DFT results

When the Si2H6* → 2 SiH3* step on Mo(110) bearing an adlayer of 4.5 N(CH3)2/nm² (1.12 nm² surface supercell) is calculated with optB88-vdW//rev-vdW-DF2 (remark: the same calculation in rev-vdW-DF2 missed its lab check on clean surfaces' barriers; the layer rearranges into a higher form than its reference, and a lower one may exist; only an estimate, as no saddle converged), the reverse activation barrier from the separately adsorbed products is 3.47 eV. We ran RPBE//rev-vdW-DF2 on the step SiH4* + Cl* → SiH3* + HCl* on Rh(111) with a preadsorbed Cl coverage of 4.0 nm⁻² (1.01 nm² surface supercell) (remark: an adsorbed state may be short-lived; the saddle has no imaginary mode on a rigid slab; a lower path, on which other bonds change too, may exist; DFT didn't follow the whole path) and found that its reverse activation barrier from the separately adsorbed products is 0.78 eV. We ran RPBE//rev-vdW-DF2 on the dissociation of adsorbed TiF4 into adsorbed TiF3 and F on the Si-terminated (111) surface of C54-phase TiSi2 with 8.8 preadsorbed Si atoms per nm² (1.36 nm² surface supercell) (remark: DFT didn't follow the whole path; the saddle is mainly another motion than the bond's breaking) and found that its reverse activation barrier from the separately adsorbed products is 0.59 eV, its energy of the transition state relative to the gas-phase reactant is 0.93 eV and its energy of the transition state less that on the clean surface, both relative to the gas is 0.26 eV. We ran rev-vdW-DF2 on the dissociation of adsorbed HCOOH into adsorbed CHOH and O on CO-precovered Ru(0001) (5.9 CO per nm²) (1.02 nm² surface supercell) (remark: this method missed its lab check on clean surfaces' barriers; an adsorbed state may be short-lived) and found that its reverse activation barrier from the separately adsorbed products is 1.44 eV. When the reaction Co(CH2CHCH2)(CO)3* → Co(CH2CHCH2)(CO)2* + CO* on Co/Si-terminated CoSi(100) precovered with 3.8 CO per nm² (1.56 nm² surface supercell) is calculated with r²SCAN+rVV10//rev-vdW-DF2 (remark: the same calculation in rev-vdW-DF2 missed its lab check on clean surfaces' barriers; the energy of spin polarization is rev-vdW-DF2's; an adsorbed state may be short-lived; the barrier may be too high, as the path starts above the reactants' lowest state; an earlier saddle may be higher; the slab's lower magnetic state isn't used), the reverse activation barrier from the separately adsorbed products is 2.56 eV. We ran optB88-vdW//rev-vdW-DF2 on NH2* → NH* + H* on N-precovered, Si-terminated tetragonal MoSi2(112) (9.7 N/nm²) (1.24 nm² surface supercell) (remark: the same calculation in rev-vdW-DF2 missed its lab check on clean surfaces' barriers; the surface itself rearranges; the layer rearranges into a lower form than its reference; the layer has a lower arrangement that the search missed; the barrier may be too high, as the path starts above the reactants' lowest state; may include a further rebuilding of the surface; the barrier may be too low, as DFT didn't follow the whole path) and found that its reverse activation barrier from the separately adsorbed products is 2.51 eV. When the reaction NiCl* → Ni* + Cl* on Al/Ni-terminated NiAl(110) precovered with 6.4 CH per nm² (0.94 nm² surface supercell) is calculated with RPBE//rev-vdW-DF2 (remark: the layer rearranges into a lower form than its reference; the surface itself rearranges; the layer has a lower arrangement that the search missed; counts from the reactant's rearranged layer), the reverse activation barrier from the separately adsorbed products is 0.63 eV. We ran RPBE//rev-vdW-DF2 on the reaction SiH4* → SiH3* + H* on Ir(111) precovered with 7.8 Si per nm² (1.03 nm² cell) and found that its reverse activation barrier from the separately adsorbed products is 1.36 eV and its energy of the transition state relative to the gas-phase reactant is 0.53 eV.